{"formula": "BaAuIn2Ge(100) slab", "sg": "I4mm", "case": "7.0 Å film", "xc": "PBEsol", "mean density of states in a window of roughly ±0.2 eV centred on EF [states/eV per atom]": 0.480}
{"formula": "Cu8In3Sn", "sg": "Cm", "case": "V_In[0] (next to 12 Cu, 1 In and 3 Sn), 36-atom cell, from the pure elements", "xc": "r2SCAN", "defect formation enthalpy ΔHf [eV]": 0.42}
{"formula": "Sr2MgIr4Sb3", "sg": "C222", "case": "Pd_Ir (site 1 of 3), 1 in 12", "xc": "LDA", "mean density of states in a window of roughly ±0.4 eV centred on EF [states/eV per atom]": 0.561}
{"formula": "Ta3V3Co10", "sg": "Imm2", "xc": "PET-OMat-S (machine-learned potential)", "K0 [GPa]": 222}
{"formula": "V4AuCuC2", "sg": "P-6m2", "case": "Zn substituting for Cu, 1 in 4", "xc": "HSE06", "substitution energy [eV]": -0.62}
{"formula": "MgPd2Ga", "sg": "Fm-3m", "case": "Al_Mg, 1 in 8", "xc": "SevenNet-0 (machine-learned potential)", "substitution energy [eV]": -0.30}
{"formula": "AgAu3Al2", "sg": "Amm2", "xc": "r2SCAN", "remark": "doubtful: the cell and its end members may not have kept one structure", "energy of mixing ΔE_mix (reference states: Au2Al and Ag2Al, both in space group I4/mmm) [meV/atom]": -22.31}
{"formula": "Tl2HfCl4I2", "sg": "C2/m", "xc": "PBEsol", "K0 [GPa]": 14}
{"formula": "double perovskite Sr2IrCuO6", "case": "Cd_Cu, 1 in 5", "xc": "r2SCAN", "remark": "not the ground state", "mean density of states in a window of roughly ±0.4 eV centred on EF [states/eV per atom]": 0.189, "near-EF spin polarization [%]": 10.65, "net spin magnetic moment per cell [μB]": 18.99, "highest spin moment of any atom [μB]": 1.321}
{"formula": "Sc4AgCu2Ga(10-10) slab", "sg": "R-3m", "case": "4.0 Å film", "xc": "HSE06", "remark": "doubtful: it includes the strain energy of another functional's geometry", "surface energy γ [J/m²]": 1.46}
{"formula": "ordered PtS1.25Te0.75", "sg": "Pm", "case": "2D sheet, 2 layers", "xc": "r2SCAN+D3(BJ)-ATM+SOC", "calculated electronic band gap [eV]": 0.00}
{"formula": "TaNb6Mo2", "sg": "C2/m", "case": "(100) surface, 19.5 Å film", "xc": "HSEsol", "mean density of states in a window of roughly ±0.2 eV centred on EF [states/eV per atom]": 0.852}
{"formula": "La2YNi2B2N3", "sg": "I4/mmm", "xc": "r2SCAN", "mean atomic volume [Å^3/atom]": 13.4}
{"formula": "NiAu2Zn3(101) slab", "sg": "P4/mmm", "case": "8.6 Å film", "xc": "r2SCAN+rVV10", "WF [eV]": 4.46}
{"formula": "CrRh2Co", "sg": "I4/mmm", "xc": "r2SCAN", "formation energy [eV/atom]": 0.02}
{"formula": "RhPt5(110) slab", "sg": "P4/mmm", "case": "3.9 Å film", "xc": "HSE06", "calculated electronic band gap [eV]": 0.00}